Zr3Ge (Cmcm, No. 63) / DFT-r2SCAN (remark: the magnetic order is undecided) / largest atomic magnetic moment: 0.05 μ_B / saturation magnetisation μ_0M_s: 0.03 T / spin polarization ratio at the Fermi energy (absolute value): 2 % / energy by which FM order is favored over the best competing order: 0.0 meV per magnetic atom
TlFeAs (P4/nmm, No. 129) / r2SCAN+rVV10 / largest atomic magnetic moment: 2.84 μ_B / saturation magnetisation μ_0M_s: 0.00 T / spin polarization ratio at the Fermi energy (absolute value): 0.0 % / energy by which FM order is favored over the best competing order: -171 meV per magnetic atom
NiCrO3 (R-3) / r2SCAN+rVV10 / largest atomic magnetic moment: 1.66 μ_B / saturation magnetisation μ_0M_s: 0.00 T
HgPt4Gd (F-43m, No. 216) / DFT-r2SCAN (remark: the magnetic order is undecided) / largest atomic magnetic moment: 7.03 μ_B / saturation magnetisation μ_0M_s: 0.74 T / spin polarization ratio at the Fermi energy (absolute value): 7 % / energy by which FM order is favored over the best competing order: 3 meV per magnetic atom
BiCoSc (F-43m, No. 216) / DFT-r2SCAN / largest atomic magnetic moment: 1.11 μ_B / saturation magnetisation μ_0M_s: 0.00 T / spin polarization ratio at the Fermi energy (absolute value): 0.0 % / energy by which FM order is favored over the best competing order: -22.8 meV per magnetic atom
Mn2LiAsTe (P4/nmm, No. 129) / r2SCAN+rVV10 / largest atomic magnetic moment: 4.05 μ_B / saturation magnetisation μ_0M_s: 0.00 T / energy by which FM order is favored over the best competing order: -404 meV per magnetic atom
NiReTi2 (Fm-3m, No. 225) / DFT-r2SCAN / largest atomic magnetic moment: 0.48 μ_B / saturation magnetisation μ_0M_s: 0.00 T / spin polarization ratio at the Fermi energy (absolute value): 0.0 % / energy by which FM order is favored over the best competing order: -10 meV per magnetic atom
IrLu2O6 (P312, No. 149) / DFT-r2SCAN / largest atomic magnetic moment: 1.06 μ_B / saturation magnetisation μ_0M_s: 0.00 T / energy by which FM order is favored over the best competing order: -87 meV per magnetic atom
Mn2KH5 (I222, No. 23) / DFT-r2SCAN / largest atomic magnetic moment: 3.49 μ_B / saturation magnetisation μ_0M_s: 0.00 T / energy by which FM order is favored over the best competing order: -40 meV per magnetic atom
CrRbCl3 (Pm-3m, No. 221) / r2SCAN+rVV10 / largest atomic magnetic moment: 3.52 μ_B / saturation magnetisation μ_0M_s: 0.39 T / spin polarization ratio at the Fermi energy (absolute value): 100 % / energy by which FM order is favored over the best competing order: 60.8 meV per magnetic atom
V2Nb2O7F5 (P1, No. 1) / r2SCAN+rVV10 / largest atomic magnetic moment: 0.68 μ_B / saturation magnetisation μ_0M_s: 0.00 T / energy by which FM order is favored over the best competing order: -2 meV per magnetic atom
ReVFeO6 (P-421m, No. 113) / r2SCAN+rVV10 / largest atomic magnetic moment: 3.68 μ_B / saturation magnetisation μ_0M_s: 0.00 T / spin polarization ratio at the Fermi energy (absolute value): 0.0 % / energy by which FM order is favored over the best competing order: -76.6 meV per magnetic atom
LuY2H4 (P-3m1) / DFT-r2SCAN / largest atomic magnetic moment: 0.12 μ_B / saturation magnetisation μ_0M_s: 0.14 T / spin polarization ratio at the Fermi energy (absolute value): 45 % / energy by which FM order is favored over the best competing order: 70 meV per magnetic atom
Fe7NiRh (R3) / DFT-r2SCAN / largest atomic magnetic moment: 2.93 μ_B / saturation magnetisation μ_0M_s: 2.31 T / spin polarization ratio at the Fermi energy (absolute value): 52 % / energy by which FM order is favored over the best competing order: 178 meV per magnetic atom
PtNi3Cs4O8 (Amm2, No. 38) / DFT-r2SCAN (remark: the magnetic order is undecided) / largest atomic magnetic moment: 0.64 μ_B / saturation magnetisation μ_0M_s: 0.00 T / energy by which FM order is favored over the best competing order: 0.0 meV per magnetic atom
Mn2WN4 (Fd-3m) / DFT-r2SCAN / largest atomic magnetic moment: 3.34 μ_B / saturation magnetisation μ_0M_s: 1.22 T / spin polarization ratio at the Fermi energy (absolute value): 80 % / energy by which FM order is favored over the best competing order: 28.1 meV per magnetic atom
Cr2Sr7H2O9 (Immm, No. 71) / r2SCAN+U+rVV10 / largest atomic magnetic moment: 2.16 μ_B / saturation magnetisation μ_0M_s: 0.00 T / energy by which FM order is favored over the best competing order: -147 meV per magnetic atom
CrAsS (P21/c, No. 14) / DFT-r2SCAN / largest atomic magnetic moment: 2.81 μ_B / saturation magnetisation μ_0M_s: 0.65 T / energy by which FM order is favored over the best competing order: 26.8 meV per magnetic atom
ZnRh2Fe (P4/mmm, No. 123) / DFT-r2SCAN / largest atomic magnetic moment: 3.43 μ_B / saturation magnetisation μ_0M_s: 1.01 T / spin polarization ratio at the Fermi energy (absolute value): 12 % / energy by which FM order is favored over the best competing order: 94 meV per magnetic atom
AlFeLa2O6 (R-3, No. 148) / r2SCAN+U / largest atomic magnetic moment: 4.00 μ_B / saturation magnetisation μ_0M_s: 0.00 T / energy by which FM order is favored over the best competing order: -12 meV per magnetic atom
Os2RaO6 (P-1, No. 2) / DFT-r2SCAN / largest atomic magnetic moment: 0.95 μ_B / saturation magnetisation μ_0M_s: 0.00 T
TaNiIr2 (Cmcm) / DFT-r2SCAN / largest atomic magnetic moment: 0.39 μ_B / saturation magnetisation μ_0M_s: 0.13 T / spin polarization ratio at the Fermi energy (absolute value): 0.0 % / energy by which FM order is favored over the best competing order: 5.1 meV per magnetic atom
MnCa4O5 (Cm, No. 8) / r2SCAN+U / largest atomic magnetic moment: 3.80 μ_B / saturation magnetisation μ_0M_s: 0.00 T / energy by which FM order is favored over the best competing order: -93 meV per magnetic atom
copper germanate (Cc, No. 9) / rev-vdW-DF2 / largest atomic magnetic moment: 0.47 μ_B / saturation magnetisation μ_0M_s: 0.00 T / energy by which FM order is favored over the best competing order: -52 meV per magnetic atom
Fe7O8 (Immm, No. 71) / r2SCAN+U / largest atomic magnetic moment: 3.97 μ_B / saturation magnetisation μ_0M_s: 0.44 T / energy by which FM order is favored over the best competing order: -43 meV per magnetic atom
MoCrI6 (Fdd2, No. 43) / DFT-PBE / largest atomic magnetic moment: 3.06 μ_B / saturation magnetisation μ_0M_s: 0.23 T / energy by which FM order is favored over the best competing order: 10 meV per magnetic atom
iron dioxide (I-42d, No. 122) / DFT-HSE06 / largest atomic magnetic moment: 2.90 μ_B / saturation magnetisation μ_0M_s: 0.00 T
Fe4CuLiO8 (C2/m, No. 12) / DFT-r2SCAN / largest atomic magnetic moment: 3.78 μ_B / saturation magnetisation μ_0M_s: 0.16 T / spin polarization ratio at the Fermi energy (absolute value): 3 % / energy by which FM order is favored over the best competing order: -271 meV per magnetic atom
Mn2Ca2AsCl5 (P-4m2, No. 115) / r2SCAN+U+rVV10 / largest atomic magnetic moment: 4.27 μ_B / saturation magnetisation μ_0M_s: 0.00 T / spin polarization ratio at the Fermi energy (absolute value): 0.0 % / energy by which FM order is favored over the best competing order: -46 meV per magnetic atom
Mn2GeSi2 (Pcca, No. 54) / DFT-r2SCAN / largest atomic magnetic moment: 2.74 μ_B / saturation magnetisation μ_0M_s: 0.00 T / spin polarization ratio at the Fermi energy (absolute value): 0.0 %
Ca4FeCoC4N4 (C2/m, No. 12) / DFT-r2SCAN / largest atomic magnetic moment: 2.04 μ_B / saturation magnetisation μ_0M_s: 0.17 T / spin polarization ratio at the Fermi energy (absolute value): 83 % / energy by which FM order is favored over the best competing order: 11.9 meV per magnetic atom
BaAuPb (P63/mmc) / DFT-r2SCAN / largest atomic magnetic moment: 0.13 μ_B / saturation magnetisation μ_0M_s: 0.07 T / spin polarization ratio at the Fermi energy (absolute value): 43 % / energy by which FM order is favored over the best competing order: 31 meV per magnetic atom